DFT results

Within MACE-MPA-0 (machine-learned potential), tetragonal CSi9 (I-4m2) is found to have a GH of 44.87 GPa, a Young's modulus E in the Hill approximation of 115.2 GPa, a C11 of 145.5 GPa, a C12 of 30.70 GPa, a C13 of 78.10 GPa and a C33 of 145.6 GPa.